Simulation summary

rev-vdW-DF2 gives the reaction AlH(CH3)2* → Al(CH3)2* + H* on Al-terminated θ-CuAl2(001) precovered with 1.1 iPr-amd per nm² (1.83 nm² cell, iPr-amd: N,N'-diisopropylacetamidinate) a Al-H distance in the transition state (breaking bond) of 2.61 Å, a magnitude of the transition state's imaginary frequency (rigid slab) of 95 cm-1, a net Bader charge on the adsorbate in the transition state of -0.71 e and a zero-point correction to the forward barrier of -0.06 eV.